crystal; symmetry; system; method; remark; surface energy γ [J/m^2]; experiment
trigonal CoPd4Ni3; P3m1, trigonal; (11-20) face, film 6.6 angstroms in thickness; PBEsol; -; 2.02; -
cubic RhPdAgIn; F-43m, cubic; (110) face, film 4.5 angstroms in thickness; r²SCAN; -; 1.33; -
tetragonal CaRuP; P4/nmm, tetragonal; (101) face, film 10.4 angstroms in thickness; LDA; doubtful: it includes the strain energy of another functional's geometry; 1.29; -
tetragonal KRuO4; I4_1/a, tetragonal; (001) face, film 12.6 angstroms in thickness; HSE06; doubtful: it includes the strain energy of another functional's geometry; 0.12; -
MnAl; Pm-3m; (110) surface, 6.2 Å film; HSE06; doubtful: it includes the strain energy of another functional's geometry; 1.15; -
Au3Cu2; C2/m; (001) surface, 13.4 Å film; EAM (force field); -; 1.71; Cu0.4Au0.6 (alloy): mean surface energy 0.91 J/m² (1123 K)
cubic HfRu2Ge; Fm-3m, cubic; (110) face, film 4.4 angstroms in thickness; HSE06; doubtful: it includes the strain energy of another functional's geometry; 2.25; -
ScZn2Ga2; I4/mmm; (100) surface, 7.8 Å film; PBEsol; -; 1.41; -
rhombohedral Mg4PdZn2; R-3m, rhombohedral; (0001) face, film 21.6 angstroms in thickness; LDA; doubtful: it includes the strain energy of another functional's geometry; 0.84; -
orthorhombic Ag2In; Pnma, orthorhombic; (010) face, film 6.3 angstroms in thickness; HSE06; doubtful: it includes the strain energy of another functional's geometry; 0.76; -
tetragonal AuAg4; I4/mmm, tetragonal; (110) face, film 6.1 angstroms in thickness; PET-OMat-S (machine-learned potential); -; 0.82; -
tetragonal Mg4AgCu; I422, tetragonal; (100) face, film 16.2 angstroms in thickness; PET-OMat-S (machine-learned potential); -; 0.89; -
tetragonal Nb2Ir2In; P4/mbm, tetragonal; (100) face, film 11.5 angstroms in thickness; PBEsol; -; 2.47; -
monoclinic Au; C2/m, monoclinic; (100) face, film 8.9 angstroms in thickness; LDA; -; 1.62; Au (Fm-3m): mean surface energy 1.35 J/m²
tetragonal SrLa4Pt4; I4/m, tetragonal; (100) face, film 4.8 angstroms in thickness; r²SCAN; -; 0.73; -
tetragonal La4InTe3; I4/mmm, tetragonal; (100) face, film 9.6 angstroms in thickness; HSE12; doubtful: it includes the strain energy of another functional's geometry; 0.51; -
tetragonal V4Al5; I4/mmm, tetragonal; (001) face, film 3.5 angstroms in thickness; LDA; doubtful: it includes the strain energy of another functional's geometry; 2.12; -
tetragonal HfVGe; P4/nmm, tetragonal; (100) face, film 11.0 angstroms in thickness; rev-vdW-DF2; doubtful: it includes the strain energy of another functional's geometry; 2.60; -
cubic Zr2MoRh; Fm-3m, cubic; (110) face, film 9.2 angstroms in thickness; PET-MAD-S 1.6 (machine-learned potential); -; 2.36; -
BaC2; C2/c; (010) surface, 7.1 Å film; PET-OMat-S+D3(BJ) (machine-learned potential); doubtful: the cells may differ in a second way, such as a distortion that only some of them made, so their differences needn't come from the stated change; 0.73; -
tetragonal TaNi4Al5; P4/mmm, tetragonal; (110) face, film 6.0 angstroms in thickness; r²SCAN; -; 1.93; -
tetragonal Rb4GaI5; I4, tetragonal; (110) face, film 15.9 angstroms in thickness; r²SCAN; -; 0.15; -
orthorhombic PdSi; -; (110) face, film 5.8 angstroms in thickness; PBEsol; -; 1.61; -
tetragonal Y6In3O2; I4/mmm, tetragonal; (101) face, film 4.6 angstroms in thickness; r2SCAN+rVV10; -; 1.14; -
orthorhombic Na5InO4; Pmmn, orthorhombic; (010) face, film 7.6 angstroms in thickness; r²SCAN; -; 0.80; -
rhombohedral Ti3NiS6; R-3, rhombohedral; (11-20) face, film 8.6 angstroms in thickness; r2SCAN+rVV10; doubtful: it includes the strain energy of another functional's geometry; 0.85; -
orthorhombic H2MnOCl2; Pnma, orthorhombic; (100) face, film 13.3 angstroms in thickness; N12; doubtful: it includes the strain energy of another functional's geometry; 0.13; -
tetragonal Zr3Al2; P4_2/mnm, tetragonal; (100) face, film 11.4 angstroms in thickness; PBEsol; -; 2.03; -
IrAu8; I4/mmm; (110) surface, 18.2 Å film; LDA; doubtful: it includes the strain energy of another functional's geometry; 1.66; -
SrScPt2Zn; I-4m2; (100) surface, 10.4 Å film; optB86b-vdW; doubtful: it includes the strain energy of another functional's geometry; 1.23; -
monoclinic CsAuSe3; C2/c, monoclinic; (001) face, film 14.1 angstroms in thickness; HSE06; -; 0.07; -
orthorhombic KBa2BiO5; Immm, orthorhombic; (100) face, film 8.6 angstroms in thickness; MACE-MPA-0 (machine-learned potential); -; 0.46; -